With hybrid DFT (HSE06), we obtain for Ti6AgSn (P-6m2) a calculated band gap of 0.00 eV.
With DFT (PBEsol), we obtain for InGaAl4P6 (P3m1) (-1% biaxial strain in the (0001) plane) a calculated band gap of 0.89 eV.